Simulation summary

At the vdW-DF-cx level, Ag1 Cu2 Sn4 [C2/m, #12] shows an average DOS within approximately ±0.2 eV of the Fermi level of 0.362 states/eV per atom.